| crystal | system | functional | remark | result |
|---|---|---|---|---|
| melt-quenched amorphous InGaZnO₄ (quench rate 270 K/ps) | O atom (bonded to 2 Ga and 1 Zn; to 1 In, 2 Ga and 1 Zn without the defect; 3.44 Å from the defect) at interstitial H (charge -1; as a hydroxyl; nearest metals Ga at 2.5 Å, Zn at 2.6 Å, Zn at 2.7 Å, In at 2.7 Å and Zn at 2.8 Å) | LAK on r²SCAN geometries | such values missed their lab check; a learned potential made the glass; it may ionize in a larger cell; metals trap two of the electrons, and in HSE06 such forms are almost never as stable as charge +1; includes a lasting rearrangement of the glass | nuclear quadrupole coupling constant C_Q of ¹⁷O 3.23 MHz |
| amorphous ternary oxide containing indium and gallium in a mole ratio of 1 to 1 | O atom (bonded to 1 In and 2 Ga; 2.55 Å from the defect) at interstitial H (charge -1; as H on metal; nearest metals Ga at 1.7 Å, In at 2.0 Å, Ga at 2.7 Å, In at 3.3 Å and In at 3.3 Å) | DFT-r2SCAN | such values missed their lab check; a learned potential made the glass; usually not the lowest form at this charge | nuclear quadrupole coupling constant C_Q of ¹⁷O 6.53 MHz; quadrupolar asymmetry 0.32 |
| amorphous 4:2:3 indium-gallium-zinc oxide | O atom (bonded to 3 In and 1 Zn; 2.56 Å from the defect) at an O vacancy holding one H (charge -1; as H on metal; the missing O was bonded to 3 In and 1 Zn; nearest metals In at 1.9 Å, In at 2.2 Å, In at 2.2 Å, In at 2.4 Å and Zn at 2.9 Å) | HSE06 on r²SCAN geometries | such values missed their lab check; a learned potential made the glass; it may ionize in a larger cell; metals trap two of the electrons, and in HSE06 such forms are almost never as stable as charge +1; the sign means little, as η is near 1 | nuclear quadrupole coupling constant C_Q of ¹⁷O -3.41 MHz |
| amorphous 2:1:1 indium-gallium-zinc oxide | O atom (bonded to 1 In, 1 Ga and 2 Zn; to 2 In, 1 Ga and 1 Zn without the defect; 3.21 Å from the defect) at an O vacancy holding one H (charge -1; as H on metal; the missing O was bonded to 1 In, 1 Ga and 1 Zn; nearest metals Zn at 1.9 Å, In at 2.2 Å, Ga at 2.4 Å, Ga at 3.0 Å and Ga at 3.4 Å) | HSE06 on r²SCAN geometries | such values missed their lab check; a learned potential made the glass; metals trap two of the electrons, and in HSE06 such forms are almost never as stable as charge +1; includes a lasting rearrangement of the glass | nuclear quadrupole coupling constant C_Q of ¹⁷O -2.59 MHz |
| amorphous 3:1:1 indium-gallium-zinc oxide | O atom (bonded to 2 In and 1 Zn; 3.57 Å from the defect) at an O vacancy (charge 0; the missing O was bonded to 2 In and 1 Zn; nearest metals In at 1.3 Å, In at 2.2 Å, Zn at 2.8 Å, Ga at 3.2 Å and In at 3.5 Å) | HSE06 on r²SCAN geometries | such values missed their lab check; a learned potential made the glass; includes a lasting rearrangement of the glass | nuclear quadrupole coupling constant C_Q of ¹⁷O 4.41 MHz |
| amorphous Ga₂O₃ | O atom (bonded to 3 Ga; 3.73 Å from the defect) at interstitial H (charge -1; as a hydroxyl; nearest metals Ga at 2.6 Å, Ga at 2.6 Å, Ga at 2.8 Å, Ga at 2.8 Å and Ga at 2.9 Å) | DFT-r2SCAN | such values missed their lab check; a learned potential made the glass; metals trap two of the electrons, and in HSE06 such forms are almost never as stable as charge +1 | nuclear quadrupole coupling constant C_Q of ¹⁷O 3.70 MHz; quadrupolar asymmetry 0.72 |
| amorphous In-Zn oxide (In:Zn = 1:5) | O atom (bonded to 3 Zn; to 4 Zn without the defect; 1.54 Å from the defect) at interstitial H (charge +1; as a hydroxyl; nearest metals Zn at 2.4 Å, Zn at 2.4 Å, Zn at 2.4 Å, Zn at 2.5 Å and Zn at 2.5 Å) | HSE06 on r²SCAN geometries | such values missed their lab check; a learned potential made the glass | nuclear quadrupole coupling constant C_Q of ¹⁷O -2.52 MHz |